DFT results

v2-sregTM gives the (101) surface of Sr2Ag [I4/mcm] (7.9 Å film) a work function of 2.64 eV. rMS-RPBEl predicts that a sheet of ZrV2SnSe8 [C2] (1 layer) has a work function of 5.55 eV. PBEsol predicts that the trigonal AuNiBi2(10-10) surface [P-3m1] (11.3 Å thick) has a work function of 4.16 eV. PBEsol predicts that the trigonal Y3Bi2S(11-20) surface [P-3m1] (8.4 Å thick) (remark: doubtful) has a work function of 3.71 eV. r²SCAN gives the rhombohedral Ir3Rh3Pt(10-11) surface [R-3] (11.2 Å thick) a work function of 4.84 eV. PBEsol predicts that the tetragonal Mg3AuZn2(110) surface [P4/mmm] (7.0 Å thick) (remark: doubtful: the cells may differ in a second way, such as a distortion that only some of them made, so their differences needn't come from the stated change) has a work function of 4.11 eV. HSE06+D3(BJ) predicts that a 2D sheet of monoclinic ZrTaSnSe6 [Cm] (2 monolayers) (remark: doubtful) has a work function of 5.36 eV. HSE06 predicts that As_Se in a sheet of ScSbSeTe2 (1-in-4 replacement) (remark: doubtful) has a work function of 5.48 eV. optB88-vdW predicts that the tetragonal YAg2GaAl(100) surface [P4/nmm] (8.3 Å thick) has a work function of 3.93 eV. LDA gives the tetragonal TiAlN(100) surface [I-4m2] (6.2 Å thick) a work function of 3.60 eV. vdW-DF2 predicts that the rhombohedral Ti2In2N(10-11) surface [R-3m] (10.8 Å thick) has a work function of 3.91 eV. BLYP gives the orthorhombic TiWB2(010) surface [Pmc21] (9.0 Å thick) a work function of 4.18 eV. vdW-DF3-opt2 gives a film with its surfaces parallel to the (0001) planes of Au3Cu (t_film ≈ 12 Å, surface ∥ parent {0001}_hex, Zn replacing the outermost Au) a work function of 4.81 eV. MS-PBEl predicts that the cubic HfPdZn2(110) surface [F-43m] (4.4 Å thick) has a work function of 4.17 eV. HSE06 gives the tetragonal Mg4ScZn5(110) surface [P4/mmm] (9.2 Å thick) (remark: doubtful: the cells may differ in a second way, such as a distortion that only some of them made, so their differences needn't come from the stated change) a work function of 3.76 eV. LDA predicts that the (100) surface of Sr2SnSb2 [P4/mbm] (16.4 Å film) (remark: doubtful) has a work function of 3.29 eV.